Co2CuAl (Fm-3m) | HSEsol (remark: doubtful) | lowest Γ-point phonon frequency excluding acoustic modes (imaginary reported as negative): 187.0 cm⁻¹
SrBaLi2Sb2 (No. 164), at the lattice parameters of Li2BaCaSb2 | HSE06 | lowest Γ-point phonon frequency excluding acoustic modes (imaginary reported as negative): 75.09 cm⁻¹
ordered CdS0.25Se0.75 (No. 31), pressure: 3 GPa | HSE06 | lowest Γ-point phonon frequency excluding acoustic modes (imaginary reported as negative): 31.53 cm⁻¹
ZnNbF6 (P312), +1.6% biaxial strain in the (0001) plane | PET-OMAD-S (machine-learned potential) | lowest Γ-point phonon frequency excluding acoustic modes (imaginary reported as negative): 104.2 cm⁻¹
L10 iron platinum, pressure: 3 GPa | MACE-MPA-0 (machine-learned potential) | lowest Γ-point phonon frequency excluding acoustic modes (imaginary reported as negative): 154.4 cm⁻¹
ordered Sn0.5Ge0.25Si0.25 (No. 5), -1.2% uniaxial deformation along [100] | r2SCAN | lowest Γ-point phonon frequency excluding acoustic modes (imaginary reported as negative): 58.52 cm⁻¹
Cd4HgZnTe6 (P3m1) | r2SCAN | lowest Γ-point phonon frequency excluding acoustic modes (imaginary reported as negative): 16.95 cm⁻¹
ordered Bi2Te1.5S1.5 (No. 31), shear strain of +2.25% between the [010] and [100] directions | PET-OMAD-S+D3(BJ) (machine-learned potential) (remark: doubtful: it relaxed to a cell whose proportions differ from the given one's by over 8%) | lowest Γ-point phonon frequency excluding acoustic modes (imaginary reported as negative): 17.08 cm⁻¹
cubic perovskite MoBaO3, -2% uniaxial deformation along [111] | HSE12s+SOC | lowest Γ-point phonon frequency excluding acoustic modes (imaginary reported as negative): 145.4 cm⁻¹
ZnGa2SnAs4 (I-42m) | r2SCAN | lowest Γ-point phonon frequency excluding acoustic modes (imaginary reported as negative): 73.44 cm⁻¹
HfGeSe4 (I41/a) | r2SCAN | lowest Γ-point phonon frequency excluding acoustic modes (imaginary reported as negative): 56.00 cm⁻¹
ordered InP0.75As0.25 (No. 166) | r2SCAN | lowest Γ-point phonon frequency excluding acoustic modes (imaginary reported as negative): 56.98 cm⁻¹
Ga3P2As (No. 119), under biaxial strain of -3% in the (001) plane | PET-OMat-S (machine-learned potential) | lowest Γ-point phonon frequency excluding acoustic modes (imaginary reported as negative): 74.45 cm⁻¹
In2ZrF6 (P-3m1), -3.6% biaxial strain in the (0001) plane, other dimensions held | rVV10 | lowest Γ-point phonon frequency excluding acoustic modes (imaginary reported as negative): 46.42 cm⁻¹
AuTi3 (No. 123), under biaxial strain of -1% in the (001) plane | HSE12s | lowest Γ-point phonon frequency excluding acoustic modes (imaginary reported as negative): 105.3 cm⁻¹
PbCd5SSe5 (No. 146) | PET-MAD-S 1.6 (machine-learned potential) | lowest Γ-point phonon frequency excluding acoustic modes (imaginary reported as negative): 28.49 cm⁻¹